Computed values

Q: What does MACE-MPA-0 (machine-learned potential) give for the (010) surface of AuAg4Al (space group Cmmm) (18.8 Å film)?
A: The specific surface energy is 0.87 J/m2.

Q: What does r²SCAN give for the (100) Pd7Nb surface (space group I4/mmm) (3.9 Å slab)?
A: The specific surface energy is 1.83 J/m2.

Q: What does HISS give for the (11-20) surface of Ir2CoPt (space group R3m) (4.0 Å film) (remark: doubtful: it includes the strain energy of another functional's geometry)?
A: The specific surface energy is 2.59 J/m2.

Task: estimate the PET-OMat-S (machine-learned potential) result for the (10-11) In4Rh3 surface (space group R-3m) (11.5 Å slab).
Answer: specific surface energy 1.12 J/m2

Task: estimate the MACE-MPA-0 (machine-learned potential) result for the (110) VTa3 surface (space group Fm-3m) (4.5 Å slab).
Answer: specific surface energy 2.18 J/m2

Q: What does GGA-PBEsol give for the (11-20) AuAgCa2As2 surface (space group P-6m2) (4.4 Å slab)?
A: The specific surface energy is 0.91 J/m2.

Task: estimate the GGA-PBEsol result for the (110) Zn4Cu4Hf surface (space group I4/mmm) (11.9 Å slab).
Answer: specific surface energy 1.35 J/m2

Q: What does rVV10 give for the (100) Mg2BaGe2 surface (space group I4/mmm) (9.2 Å slab)?
A: The specific surface energy is 0.88 J/m2.

Q: What does SOGGA give for the (10-10) Mg2K2Si2O7 surface (space group P-31m) (8.8 Å slab) (remark: doubtful: it includes the strain energy of another functional's geometry)?
A: The specific surface energy is 0.78 J/m2.

Task: estimate the HSE result for the (10-10) Sn3NiRh2La3 surface (space group P-62m) (12.9 Å slab) (remark: doubtful: it includes the strain energy of another functional's geometry).
Answer: specific surface energy 1.10 J/m2

Task: estimate the vdW-DF-cx result for the (11-20) GaRhSr2 surface (space group R3m) (8.6 Å slab) (remark: doubtful: it includes the strain energy of another functional's geometry).
Answer: specific surface energy 0.86 J/m2

Q: What does r²SCAN+SOC give for the (100) ordered Ba0.5Ca0.5 surface (space group P4/nmm) (7.0 Å slab) (remark: doubtful: it includes the strain energy of another functional's geometry)?
A: The specific surface energy is 0.41 J/m2.

Q: What does MS-PBEl give for the (100) surface of marcasite-type NiSe2 (space group Pnnm) (7.3 Å film) (remark: doubtful: it includes the strain energy of another functional's geometry)?
A: The specific surface energy is 0.67 J/m2.

Q: What does PET-OMAD-S (machine-learned potential) give for the (100) TcCs2Br4I2 surface (space group I4/mmm) (15.5 Å slab)?
A: The specific surface energy is 0.11 J/m2.

Q: What does r²SCAN give for the (001) Sn2BaTe3 surface (space group C2/c) (8.7 Å slab)?
A: The specific surface energy is 0.24 J/m2.

Q: What does r²SCAN give for the (101) surface of Ti4CoPd (space group P4/mmm) (11.4 Å film)?
A: The specific surface energy is 2.29 J/m2.